Calculated properties

SevenNet-0 (machine-learned potential) run on KLi2S4Sb in I-42m finished: B0 = 21 GPa
HSE06 run on Hf3InN in Pm-3m finished: wavenumber of the lowest-lying optical phonon at the Brillouin zone centre (negative if imaginary) = -79.50 cm^-1